Computed values

## CoNi<sub>3</sub> (I4/mmm), (1 0 0) surface, t<sub>film</sub> = 3.5 Å
DFT-PBEsol results
DOS within ~0.2 eV of E<sub>F</sub>: 1.521 states/eV per atom
spin polarisation of the electronic states near the Fermi level: -77.99 %
largest atomic spin magnetic moment: 1.884 μB

## PdNiSi2 (Pmc21), (010) surface, 5.8 Å film
DFT-PBEsol results
work function Φ: 4.35 eV